DFT results

## tetragonal indium monotelluride in I4/mcm
DFT (PBE) results
enthalpy of formation: -0.3 eV/atom
experiment: formation enthalpy = -17.2 kcal/mol (298 K)